At the r2SCAN+D4 level, 1T-ZrTe2 (P-3m1) shows a shear modulus of 18 GPa and a Young's modulus of 43 GPa. At the r²SCAN level, SrRhSb (P2₁/c, No. 14) shows a shear modulus of 21 GPa and a Young's modulus of 55 GPa.